low-density amorphous InGaZnO₄ (4.75 g/cm³), O atom (bonded to 2 In and 1 Ga at 1.84 to 2.14 Å), defect-free, quenched sample 7; LAK on r²SCAN geometries (remark: such values missed their lab check; a learned potential made the glass); NQCC C_Q for ¹⁷O 4.37 MHz